Within SevenNet-l3i5 (machine-learned potential), InGaAl2O6 (R3) (R3 order with 75% unlike pairs) is found to have a volume of 10.1 Å³/atom. Within DFT-PBE, In3PAsSb (Cm) is found to have a lattice constant a of 14.65 Å, a lattice constant b of 4.429 Å, a lattice constant c of 12.50 Å, a density of 5.169 g/cm³, a mean distance to the nearest neighbour of 2.661 Å and a β of the conventional cell of 115.1 °. Ge3C (C2/m) was studied in PET-MAD-S 1.6 (machine-learned potential) (remark: without LO-TO splitting), where its highest zone-center phonon frequency equals 983 cm-1. Within DFT-PBEsol, Ge3Si3N8 (P-6) is found to have a volume of 11.4 Å³/atom. Within DFT-PBE, potassium aluminium molybdate (KAlMo2O8) (P-3m1) is found to have a volume of 16.6 Å³/atom. SiSn (P63mc) was studied in DFT-HSE06, where its theoretical band gap equals 0.76 eV. Within PBEsol+D3(BJ), BiAlO3 (R3m) (under 5 GPa pressure) is found to have a mean electron effective mass of 0.27 m_e. Na2H2BiI (Pm) was studied in DFT-PBE, where its volume equals 25.1 Å³/atom.